Calculated properties

GeI6Sn2 (R-3) by r2SCAN+rVV10 → total magnetic moment per atom 0.00 μB/atom
Si6As8Se3 (P3m1) by r2SCAN+D4 → total magnetic moment per atom 0.00 μB/atom
AsCdHgI (Pna21) by r2SCAN+rVV10 → total magnetic moment per atom 0.00 μB/atom
B4BaIr2Os2 (P-4) by r2SCAN → total magnetic moment per atom 0.00 μB/atom
B6RuW (Imm2) by r2SCAN → total magnetic moment per atom 0.00 μB/atom
BiO4SeYZr (R3m) by r2SCAN+rVV10 → total magnetic moment per atom 0.00 μB/atom
ordered Ba0.5Ca0.5Au2 (P6/mmm) by r2SCAN → total magnetic moment per atom 0.00 μB/atom
PtSb2Sn (P-1) by r2SCAN+rVV10 → total magnetic moment per atom 0.00 μB/atom
As2MgO4 (P42/mbc) by HSE06 → total magnetic moment per atom 0.00 μB/atom
C2N4Si5 (Cmc21) by HSE06 → total magnetic moment per atom 0.00 μB/atom
H6NiPdSr2 (Fm-3m) by r2SCAN → total magnetic moment per atom 0.00 μB/atom
Os2HfSi (Fm-3m) by r2SCAN → total magnetic moment per atom 0.00 μB/atom